With r²SCAN, we obtain for silver hexafluoroaluminate (Ag₃AlF₆) (space group No. 14) a volume of 13.2 A^3/atom.
With r²SCAN, we obtain for neodymium iodate (Nd(IO₃)₃) (space group No. 14) (remark: 4f levels left out) a computed minimum vertical gap between the valence and conduction bands of 3.94 eV, a computed E_g^SOC of 3.85 eV and a computed min. direct gap (incl. SOC) of 3.85 eV.
Calculations on Li₂EuHfF₈ (space group No. 82) with r²SCAN yield a europium 5d occupation number per atom of 0.7, a europium 5d band centre (filled states only, valence band top at zero) of -8.84 eV, a europium 4f occupation number per atom of 7.0, a europium 4f band centre (filled states only, valence band top at zero) of -0.05 eV, a hafnium 5d occupation number per atom of 1.4 and a hafnium 5d band centre (filled states only, valence band top at zero) of -9.67 eV.
Calculations on FeNiIr (space group Imm2) with r²SCAN yield an E_form of -0.03 eV/atom.
With r²SCAN, we obtain for Au5In (space group C2/m) a single-crystal elastic constant C46 of -1.9 GPa.
Calculations on PrFeSi (space group P4/nmm) with r²SCAN yield a largest sphere-integrated spin magnetic moment (4f moments omitted) of 2.44 μB.
Calculations on the Mössbauer signal from 121Sb nuclei in Ba₅Ga₂Sb (space group No. 140) with r²SCAN yield a δ(Sb) relative to InSb of 1.12 mm/s, a Mössbauer quadrupole coupling of antimony of -2.46 mm/s, an electric field gradient (EFG) V_zz at antimony nuclei of 5.60 ×10²¹ V/m² and a η of the EFG at Sb of 0.00.
With r²SCAN, we obtain for MnCoB₂ (space group No. 38) an E_form of -0.31 eV/atom.
Calculations on Ba₂Au₄Ga₃Sn (space group No. 115) with r²SCAN yield a bare plasma frequency ω_pl of 4.36 eV, a root-mean-square Fermi velocity of 5.51 ×10⁵ m/s, a ρ_0 × λ of 16.0 ×10⁻¹⁶ Ω m², a lowest plasma frequency ω_p of 3.04 eV, a largest intraband plasma frequency of 4.89 eV and a resistivity–mean free path product along the best axis of 12.4 ×10⁻¹⁶ Ω m².
Calculations on ZrIr2 (space group Fd-3m) with r²SCAN yield a ħω_p (intraband, unscreened) of 4.86 eV, a lowest plasmon energy of 15.75 eV, a Q_LSP (−ε′/ε″) at 633 nm of 0.05, a solar absorptance α_s (opaque) of 34 %, a daylight transmittance of a 10 nm film of 9 % and an avg. Im ε_inter for λ from 800 to 2500 nm of 43.
Calculations on SrIrIn₂ (space group No. 63) with r²SCAN yield a maximum ρλ over the transport axes of 35.3 ×10⁻¹⁶ Ω m².
Calculations on C6H9N7O3 (space group P-1) with r2SCAN+rVV10 yield a VB1–VB2 splitting of 0.02 eV.
With r²SCAN, we obtain for La₄Pt₂In₅ (space group No. 10) a volume of 27.6 A^3/atom.
Calculations on C₄H₅O₄NS (space group No. 2) with r2SCAN+rVV10 yield a S NQCC (absolute value) of 11.5 MHz and a highest ν_NQR(S) of 6.61 MHz.
With r²SCAN, we obtain for CaB6 (space group Pm-3m) a density of electronic states at ε_F of 0.015 per eV per atom.
With r2SCAN+rVV10, we obtain for In₂Sn₂Bi (space group No. 139) an imaginary dielectric function ε_2 (interband only) at 3 eV of 10 and an imaginary dielectric function ε_2 (interband only) at 5 eV of 1.9.